First-principles data

| compound | symmetry | theory | heat of formation [eV atom⁻¹] |
|---|---|---|---|
| O6 Sr4 Zr1 | R-3c | r2SCAN | -3.19 |
| Ag1 B8 C31 Cu8 N32 | Cm | r2SCAN | 0.27 |
| Ni5 Sn1 | C2/m | r2SCAN | -0.03 |
| Sb1 Sc3 Se2 | C2/c | r2SCAN | -1.56 |